DFT results

Calculations on thulium phosphate [I41/amd] with r²SCAN0 yield an ω_max(Γ) with LO-TO splitting of 1239 cm⁻¹.
In experiments on LiH (Fm-3m), the zone-centre LO phonon is 140 meV. Calculations on rock salt lithium hydride with HSE06 yield an ω_max(Γ) with LO-TO splitting of 1128 cm⁻¹ and a zone-centre longitudinal optic mode frequency of 1128 cm⁻¹.
Measurements on Sn (Fd-3m) find a zone-centre LO phonon of 200 cm⁻¹ (298 K, semiconducting form). With SCAN, we obtain for alpha-tin [Fd-3m] (remark: the same as without the splitting, since it has no polar mode) an ω_max(Γ) with LO-TO splitting of 182 cm⁻¹.
In the lab, CsI (Pm-3m) shows a zone-centre LO phonon of 85 cm⁻¹ (CsCl type, infrared reflectivity oscillator fit). With r²SCAN+D3, we obtain for CsCl-type CsI [Pm-3m] an ω_max(Γ) with LO-TO splitting of 89.6 cm⁻¹ and a zone-centre longitudinal optic mode frequency of 89.6 cm⁻¹.